{"formula": "cubic Si", "sg": "Fd-3m", "case": "iron on the silicon site at the undissociated screw dislocation, Burgers vector 1/2⟨110⟩, line along ⟨110⟩, core structure: glide set, reconstructed with a double period, one defect per 15.4 Å of line", "xc": "HSE06 on r²SCAN geometries", "remark": "the same calculation in r2SCAN missed its lab check", "binding energy to the dislocation (positive = attractive) for a mid-gap Fermi level, charge state 0 at the core and -1 in the bulk [eV]": 1.29, "defect–dislocation binding energy for q = 0, positive for attraction [eV]": 1.47, "defect–dislocation binding energy for q = -1, positive for attraction [eV]": 1.07}